Sr<sub>2</sub>Ag<sub>2</sub>NiO<sub>2</sub>Se<sub>2</sub> in I4/mmm, no. 139
functional: r2SCAN meta-GGA
DOS near E<sub>F</sub> (about ±0.2 eV): 0.183 states/eV per atom
DOS spin polarization near E<sub>F</sub>: -73.19 %
maximum local spin moment: 1.488 Bohr magnetons

TiTaIr2 in P4/mmm, (110) surface, 4.1 Å film
functional: DFT-LDA
DOS near E<sub>F</sub> (about ±0.2 eV): 1.077 states/eV per atom